DFT (PBEsol) run on Ni2Ag2In5Bi (space group P3m1), -3% biaxial strain in the (0001) plane finished: half-trace of the in-plane stress tensor (compression negative) = -3.294 GPa
hybrid DFT (HSE06) run on monoclinic Ba3IrO6 (space group C2/m), biaxially strained by +2.4% in the (010) plane finished: half-trace of the in-plane stress tensor (compression negative) = 3.119 GPa
SOGGA run on tetragonal FePt2Zn (space group P4/mmm), +2.4% (001) biaxial strain, out-of-plane dimension fixed finished: half-trace of the in-plane stress tensor (compression negative) = 10.42 GPa
DFT (PBEsol) run on Y3Pd2In3 (space group P-62m), -2.4% biaxial strain in the (0001) plane finished: half-trace of the in-plane stress tensor (compression negative) = -2.404 GPa
HISS run on tetragonal Sb2InSn (space group P4/mmm), biaxially strained by -3% in the (001) plane finished: half-trace of the in-plane stress tensor (compression negative) = -6.027 GPa
DFT (r2SCAN) run on trigonal Hf2Zr3N4 (space group P-3m1), biaxially strained by -1.5% in the (0001) plane finished: half-trace of the in-plane stress tensor (compression negative) = -7.216 GPa
DFT (r2SCAN) run on orthorhombic PbMgSn3Se2Te3 (space group Amm2), biaxially strained by -0.5% in the (001) plane finished: half-trace of the in-plane stress tensor (compression negative) = -0.645 GPa
rev-vdW-DF2 run on orthorhombic ordered TiI2.5Br0.5 (space group Amm2), +3% (001) biaxial strain, out-of-plane dimension fixed finished: half-trace of the in-plane stress tensor (compression negative) = 1.065 GPa
DFT (r2SCAN) run on MgCd3O4 (space group Pmmm), +3% biaxial strain in the (001) plane, other dimensions held finished: half-trace of the in-plane stress tensor (compression negative) = 8.813 GPa
r²SCAN+rVV10 run on cubic CoRu2Sb (space group Fm-3m), +3% (111) biaxial strain, out-of-plane dimension fixed finished: half-trace of the in-plane stress tensor (compression negative) = 13.63 GPa
DFT (r2SCAN) run on trigonal Tl2Te (space group P-3m1), biaxially strained by +4.5% in the (0001) plane finished: half-trace of the in-plane stress tensor (compression negative) = 1.251 GPa
DFT (PBEsol) run on orthorhombic ordered Ga0.5Al0.5Bi (space group Pmm2), biaxially strained by -1.5% in the (001) plane finished: half-trace of the in-plane stress tensor (compression negative) = -0.918 GPa
DFT (r2SCAN) run on cubic RhBiSe (space group P213), +3% (111) biaxial strain, out-of-plane dimension fixed finished: half-trace of the in-plane stress tensor (compression negative) = 6.515 GPa
DFT (PBEsol) run on 27H-SiC (space group P3m1), +1% biaxial strain in the (0001) plane, other dimensions held finished: half-trace of the in-plane stress tensor (compression negative) = 5.827 GPa
HSE12 run on monoclinic AgCu2In5 (space group Cm), biaxially strained by -2.4% in the (001) plane finished: half-trace of the in-plane stress tensor (compression negative) = -1.985 GPa
DFT (r2SCAN) run on monoclinic In2Al4PSb5 (space group Cm), biaxially strained by -3.6% in the (001) plane finished: half-trace of the in-plane stress tensor (compression negative) = -4.812 GPa
optPBE-vdW run on orthorhombic AgCu4CoSn2 (space group Pmm2), biaxially strained by +2% in the (010) plane finished: half-trace of the in-plane stress tensor (compression negative) = 2.872 GPa
DFT (PBEsol) run on cubic Ti3Cu (space group Pm-3m), biaxially strained by -0.5% in the (110) plane (remark: doubtful) finished: half-trace of the in-plane stress tensor (compression negative) = -0.465 GPa
HISS run on W2MoCo3 (space group Pmm2), +2.4% biaxial strain in the (010) plane finished: half-trace of the in-plane stress tensor (compression negative) = 6.175 GPa
DFT (r2SCAN) run on orthorhombic Ba2HfZrF12 (space group C222), +1.5% (100) biaxial strain, out-of-plane dimension fixed finished: half-trace of the in-plane stress tensor (compression negative) = 2.842 GPa
hybrid DFT (HSE06) run on tetragonal LaNd2SnO (space group P4/mmm), biaxially strained by +1% in the (001) plane finished: half-trace of the in-plane stress tensor (compression negative) = 1.383 GPa
DFT (PBEsol) run on tetragonal MgMnSe2 (space group P-4m2), biaxially strained by +1% in the (001) plane finished: half-trace of the in-plane stress tensor (compression negative) = 0.392 GPa
DFT (PBEsol) run on trigonal Sr3Ga3Ge2TaO14 (space group P321), +3% (0001) biaxial strain, out-of-plane dimension fixed finished: half-trace of the in-plane stress tensor (compression negative) = 5.482 GPa
HSE06+D3(BJ) run on monoclinic In4PbGe3Te4 (space group Pm), biaxially strained by +2.25% in the (001) plane finished: half-trace of the in-plane stress tensor (compression negative) = 1.479 GPa
DFT (r2SCAN) run on L12-ordered Au3Cu, biaxially strained by -1% in the (111) plane finished: half-trace of the in-plane stress tensor (compression negative) = -1.565 GPa
DFT (PBEsol) run on BaCo2Si (space group P63/mmc), -2.4% biaxial strain in the (0001) plane finished: half-trace of the in-plane stress tensor (compression negative) = -6.107 GPa
DFT (PBEsol) run on tetragonal ordered NiGe0.5Si0.5 (space group P4/nmm), biaxially strained by -3% in the (001) plane finished: half-trace of the in-plane stress tensor (compression negative) = -9.417 GPa
DFT (r2SCAN) run on monoclinic Ba2BiTaO6, +3% (010) biaxial strain, out-of-plane dimension fixed finished: half-trace of the in-plane stress tensor (compression negative) = 8.159 GPa
DFT (r2SCAN) run on orthorhombic Nb3SnC (space group Cmcm), +3% (100) biaxial strain, out-of-plane dimension fixed finished: half-trace of the in-plane stress tensor (compression negative) = 9.727 GPa
DFT (PBEsol) run on tetragonal SrCaPt4Sb4 (space group P4mm), biaxially strained by +3% in the (001) plane finished: half-trace of the in-plane stress tensor (compression negative) = 2.414 GPa
DFT (r2SCAN) run on L21 MnPd2In, +3% (001) biaxial strain, out-of-plane dimension fixed finished: half-trace of the in-plane stress tensor (compression negative) = 7.134 GPa
TPSSh run on hexagonal CaSb (space group P63/mmc), +4.5% (0001) biaxial strain, out-of-plane dimension fixed finished: half-trace of the in-plane stress tensor (compression negative) = 3.464 GPa